{"compound": "ZnCu2GeTe2Se2 (1 0 0)", "space_group": "No. 5", "method": "HSE06, as a correction to r²SCAN+rVV10", "HSE06-calculated ionization energy (IE) [eV]": 4.96, "EA (HSE06, most stable surface) [eV]": 4.23}
{"compound": "GaHgSbTe", "space_group": "No. 160", "method": "the study of doping limits (r²SCAN, against HSE06's band edges)", "upper limit of the Fermi level under n-type doping, measured down from the CBM [eV]": -0.39, "p-type doping limit above the VBM [eV]": 0.17}
{"compound": "Pd8Si (4 1 1)", "space_group": "No. 139", "method": "r2SCAN", "work function φ [eV]": 4.84}
{"compound": "antiperovskite Ti3InC", "space_group": "Pm-3m", "system": "(310) surface", "method": "r2SCAN", "E_surf [J m-2]": 2.35}
{"compound": "InTi3N (2 1 1)", "space_group": "No. 221", "method": "r²SCAN+rVV10", "E_surf [J m-2]": 2.28}
{"compound": "SnAlCuSe4", "space_group": "No. 82", "system": "neutral Se monovacancy", "method": "r²SCAN+rVV10", "vacancy-induced change in total magnetic moment [μ_B]": 0.00}
{"compound": "Ca3TeO6", "space_group": "No. 14", "method": "vdW-DF-cx", "mean atomic volume [Å3/atom]": 13.0}
{"compound": "Ca2BaBr6", "space_group": "No. 162", "method": "HSE06", "theoretical energy gap [eV]": 5.96}